Simulation summary

Sr₄Mg₃Ag (1 1 0) surface (P4/mmm, #123), 11.4 Å film by r2SCAN+rVV10 (remark: doubtful) -> electronic DOS in a window of about ±0.2 eV centered on the Fermi energy 0.955 states/eV per atom
VW₂ (0 0 1) surface (I4/mmm, #139), 4.6 Å film by PBEsol+DMFT -> max. long-lived d moment (PM state) 0.096 Bohr magnetons, largest equal-time local magnetic moment of any d shell 1.712 Bohr magnetons, quasiparticle mass enhancement 1.034
zincblende gallium nitride (F4̄3m, #216), vanadium at the Ga position, 1 in 16 by DFT (LDA) -> M_tot per cell 1.926 Bohr magnetons, largest atomic spin magnetic moment 1.630 Bohr magnetons
Hf₂ZrNbN₃ (112̄0) surface (R3m, #160), 4.8 Å film by DFT-PBEsol -> surface energy per unit area 2.4 J/m^2
Cu10AlZn3Ga2 (Amm2) by DFT-r2SCAN (remark: doubtful: it includes the strain energy of another functional's geometry) -> energy of mixing ΔE_mix (reference states: Cu₅Zn₂Ga and Cu₅Al₂Ga, both in space group I4/mmm) -1.560 meV/atom
Na₆CdGe₂ (C2/m, #12), Al at the Cd position (Al_Cd), 1 in 4 by r2SCAN+SOC -> electronic DOS in a window of about ±0.4 eV centered on the Fermi energy 0.192 states/eV per atom
Mn₃Rh₂Se₈ (C2/m, #12) by DFT-r2SCAN (remark: not the ground state) -> average volume per atom 22 A^3/atom
cesium hexafluoroplatinate(IV) (Cs₂PtF₆) (Fm3̄m, #225), (1 1 0)-oriented surface, 12.7 Å film by DFT-r2SCAN -> electron affinity (EA) 4.0 eV
CuInAl₄O₈ (F4̄3m, #216), neutral Al vacancy defect (Vac_Al), 28-atom cell, from the pure elements by DFT-HSE06 (remark: doubtful: it includes the strain energy of another functional's geometry) -> E_form 8.3 eV
Co₂PtCu₂ (Immm, #71) by DFT-PBEsol -> average volume per atom 12 A^3/atom
Ge7SbSi16 (Pm), middle pair by DFT-HSE06 -> computed widest band gap in the vicinity of the Fermi level 0.594 eV, computed HOMO-LUMO gap 0.000 eV
ZnInF5 (C2/c), Cl substituting for F (site 1 of 3), 1 in 20 by r2SCAN+D3(BJ)-ATM -> computed widest band gap in the vicinity of the Fermi level 3.690 eV, computed HOMO-LUMO gap 3.690 eV
Ge₇Si₃C₄ (Cm, #8), neutral Ge vacancy defect (Vac_Ge) (site 3 of 7), 42-atom cell, from the pure elements by MS-PBEl (remark: doubtful: it includes the strain energy of another functional's geometry) -> E_form 2.2 eV
SrMg₂O₃ (1 0 0) surface (Immm, #71), 6.7 Å film by DFT-PBEsol -> surface energy per unit area 1.3 J/m^2
SnFBr (P2₁/m, #11) by rVV10 -> average volume per atom 26 A^3/atom
TiMo₃S₇Se (Pm, #6) by GFN1-xTB (tight binding) (remark: doubtful: it relaxed to a cell whose proportions differ from the given one's by over 8%) -> electronic DOS in a window of about ±0.4 eV centered on the Fermi energy 0.468 states/eV per atom
Hg₂Zn₂STe₃ (Cm, #8) by r2SCAN+D4 -> average volume per atom 29 A^3/atom
Nb2Pt2S7Br (Cm), far pair by r2SCAN+D3(BJ) -> defect–defect interaction energy (negative if attractive) 0.993 eV
La12AgAl3 (P4/mmm), Ga substituting for Al (site 2 of 2), 1 in 6 by DFT-PBEsol -> electronic DOS in a window of about ±0.4 eV centered on the Fermi energy 1.212 states/eV per atom
Cd3S2Te (Imm2), (100) surface, 6.4 Å film by PBEsol+D3(BJ) -> IP 5.7 eV
Nb2MoCN2 (P3m1) by r2SCAN+rVV10 -> electronic DOS in a window of about ±0.4 eV centered on the Fermi energy 0.202 states/eV per atom
sodium iodate (NaIO₃) (Pnma, #62), (1 0 0)-oriented surface, 12.8 Å film by DFT-PBEsol -> electron affinity (EA) 3.5 eV
La₉AlSn₂ (P4/mmm, #123), In at the Sn position (In_Sn), 1 in 4 by DFT-r2SCAN -> electronic DOS in a window of about ±0.4 eV centered on the Fermi energy 1.145 states/eV per atom
IrPt, (001) film, about 8 Å thick, with Rh for the outermost Ir by DFT-HSE06 -> electronic DOS in a window of about ±0.2 eV centered on the Fermi energy 0.783 states/eV per atom